Within r2SCAN+D3(BJ), Al1 Ga3 Ge1 Sb2 Te1 in Cm is found to have an energy of mixing ΔE_mix (reference states: Ga₄GeSb₂Te and Al₄GeSb₂Te, both in space group I-42m) of 1.732 meV per atom. Within WC, Al3 Ga1 Ge1 Sb2 Te1 in Cm (remark: doubtful: it includes the strain energy of another functional's geometry) is found to have an energy of mixing ΔE_mix (reference states: Ga₄GeSb₂Te and Al₄GeSb₂Te, both in space group I-42m) of 1.978 meV per atom.